Calculated properties

r2SCAN meta-GGA run on Ag2InGeS4 in I-4 finished: small-sphere absorption in water over the 400–700 nm range = 6.9 μm²/μm³, small-sphere absorption in water over the 700–1350 nm range = 2.7 μm²/μm³
r2SCAN meta-GGA run on Tl3Y5 in P63/mcm, #193 finished: small-sphere absorption in water over the 400–700 nm range = 22 μm²/μm³, small-sphere absorption in water over the 700–1350 nm range = 5.7 μm²/μm³
r2SCAN meta-GGA run on La3Rh2PtSn3 in P-62m finished: small-sphere absorption in water over the 400–700 nm range = 12 μm²/μm³, small-sphere absorption in water over the 700–1350 nm range = 3.5 μm²/μm³
r2SCAN+U run on NbTiBa2O6 in Fm-3m, #225 finished: small-sphere absorption in water over the 400–700 nm range = 0.90 μm²/μm³, small-sphere absorption in water over the 700–1350 nm range = 28 μm²/μm³
r2SCAN meta-GGA run on NbTa2Sb in P42/mmc, #131 finished: small-sphere absorption in water over the 400–700 nm range = 9.7 μm²/μm³, small-sphere absorption in water over the 700–1350 nm range = 3.8 μm²/μm³
r2SCAN meta-GGA run on Mo2Nb2Ta in Cmcm, #63 finished: small-sphere absorption in water over the 400–700 nm range = 12 μm²/μm³, small-sphere absorption in water over the 700–1350 nm range = 4.2 μm²/μm³
r2SCAN meta-GGA run on Zr4CaS8 in C2/m, #12 finished: small-sphere absorption in water over the 400–700 nm range = 8.0 μm²/μm³, small-sphere absorption in water over the 700–1350 nm range = 13 μm²/μm³
r2SCAN meta-GGA run on Rh6BaSiSb3 in P-6m2, #187 finished: small-sphere absorption in water over the 400–700 nm range = 14 μm²/μm³, small-sphere absorption in water over the 700–1350 nm range = 4.8 μm²/μm³
r2SCAN+rVV10 run on SnIn9Te6 in I4/m, #87 finished: small-sphere absorption in water over the 400–700 nm range = 9.4 μm²/μm³, small-sphere absorption in water over the 700–1350 nm range = 2.2 μm²/μm³
r2SCAN meta-GGA run on CrMo4Ta3 in P4/mmm, #123 finished: small-sphere absorption in water over the 400–700 nm range = 12 μm²/μm³, small-sphere absorption in water over the 700–1350 nm range = 3.9 μm²/μm³
r2SCAN meta-GGA run on SnIn3Mg4 in Pmma, #51 finished: small-sphere absorption in water over the 400–700 nm range = 6.5 μm²/μm³, small-sphere absorption in water over the 700–1350 nm range = 1.5 μm²/μm³
r2SCAN meta-GGA run on AgPdSc in Cmcm, #63 finished: small-sphere absorption in water over the 400–700 nm range = 17 μm²/μm³, small-sphere absorption in water over the 700–1350 nm range = 7.8 μm²/μm³
r2SCAN meta-GGA run on Ga4Au3NiLa2 in P-4m2, #115 finished: small-sphere absorption in water over the 400–700 nm range = 22 μm²/μm³, small-sphere absorption in water over the 700–1350 nm range = 6.2 μm²/μm³
r2SCAN meta-GGA run on TiAu6In2 in C2/m finished: small-sphere absorption in water over the 400–700 nm range = 13 μm²/μm³, small-sphere absorption in water over the 700–1350 nm range = 3.8 μm²/μm³
r2SCAN meta-GGA run on NiZn8Ga2 in C2/m finished: small-sphere absorption in water over the 400–700 nm range = 8.0 μm²/μm³, small-sphere absorption in water over the 700–1350 nm range = 2.6 μm²/μm³
r2SCAN meta-GGA run on CrCoIr6 in P4/mmm finished: small-sphere absorption in water over the 400–700 nm range = 7.5 μm²/μm³, small-sphere absorption in water over the 700–1350 nm range = 2.7 μm²/μm³
r2SCAN meta-GGA run on Zr2Rh3Al in P63/mmc finished: small-sphere absorption in water over the 400–700 nm range = 11 μm²/μm³, small-sphere absorption in water over the 700–1350 nm range = 3.3 μm²/μm³
r2SCAN meta-GGA run on Nb2YbRb2O7 in I4/mmm, #139 finished: small-sphere absorption in water over the 400–700 nm range = 1.7 μm²/μm³, small-sphere absorption in water over the 700–1350 nm range = 4.4 μm²/μm³
r2SCAN meta-GGA run on RhNi5Sc6 in Cmmm, #65 finished: small-sphere absorption in water over the 400–700 nm range = 21 μm²/μm³, small-sphere absorption in water over the 700–1350 nm range = 8.6 μm²/μm³
r2SCAN meta-GGA run on Al9Cu2La in I41/amd, #141 finished: small-sphere absorption in water over the 400–700 nm range = 9.5 μm²/μm³, small-sphere absorption in water over the 700–1350 nm range = 1.8 μm²/μm³
r2SCAN meta-GGA run on RuAuAl2 in P4/mmm finished: small-sphere absorption in water over the 400–700 nm range = 19 μm²/μm³, small-sphere absorption in water over the 700–1350 nm range = 6.4 μm²/μm³
r2SCAN meta-GGA run on Ag2Au6Sb in Cmmm finished: small-sphere absorption in water over the 400–700 nm range = 23 μm²/μm³, small-sphere absorption in water over the 700–1350 nm range = 2.1 μm²/μm³
r2SCAN meta-GGA run on Ag3Mg2La3 in P63/mcm, #193 finished: small-sphere absorption in water over the 400–700 nm range = 24 μm²/μm³, small-sphere absorption in water over the 700–1350 nm range = 4.9 μm²/μm³
r2SCAN meta-GGA run on Al3Ni4Y2 in Cmce, #64 finished: small-sphere absorption in water over the 400–700 nm range = 19 μm²/μm³, small-sphere absorption in water over the 700–1350 nm range = 5.6 μm²/μm³
r2SCAN meta-GGA run on Rh2ErB2C in I4/mmm, #139 finished: small-sphere absorption in water over the 400–700 nm range = 16 μm²/μm³, small-sphere absorption in water over the 700–1350 nm range = 6.5 μm²/μm³
r2SCAN meta-GGA run on SnPt2Mg3 in Pmc21, #26 finished: small-sphere absorption in water over the 400–700 nm range = 21 μm²/μm³, small-sphere absorption in water over the 700–1350 nm range = 3.3 μm²/μm³
r2SCAN meta-GGA run on Hf2Ir in I4/mcm finished: small-sphere absorption in water over the 400–700 nm range = 15 μm²/μm³, small-sphere absorption in water over the 700–1350 nm range = 5.1 μm²/μm³
r2SCAN meta-GGA run on Sn2Au3Ag2 in P-1, #2 finished: small-sphere absorption in water over the 400–700 nm range = 15 μm²/μm³, small-sphere absorption in water over the 700–1350 nm range = 4.0 μm²/μm³
r2SCAN meta-GGA run on ZnRh5Ti4 in P4/mmm, #123 finished: small-sphere absorption in water over the 400–700 nm range = 9.1 μm²/μm³, small-sphere absorption in water over the 700–1350 nm range = 6.9 μm²/μm³
r2SCAN meta-GGA run on Fe2U3C5 in I4/mmm, #139 finished: small-sphere absorption in water over the 400–700 nm range = 13 μm²/μm³, small-sphere absorption in water over the 700–1350 nm range = 4.9 μm²/μm³
r2SCAN meta-GGA run on MoW2Ta3 in Cmmm, #65 finished: small-sphere absorption in water over the 400–700 nm range = 14 μm²/μm³, small-sphere absorption in water over the 700–1350 nm range = 4.3 μm²/μm³
r2SCAN meta-GGA run on Al5Ni2V in I4/mmm, #139 finished: small-sphere absorption in water over the 400–700 nm range = 12 μm²/μm³, small-sphere absorption in water over the 700–1350 nm range = 5.0 μm²/μm³